First-principles data

ReMoS₂Te₂ (space group #156), +2% biaxial strain parallel to (0001), zero out-of-plane strain / optB88-vdW / density of electronic states g(E) within roughly 0.2 eV on either side of the Fermi level 0.656 states/eV per atom / strain energy 6.583 meV atom⁻¹ / average of the two in-plane principal stresses (tension taken as positive) 2.254 GPa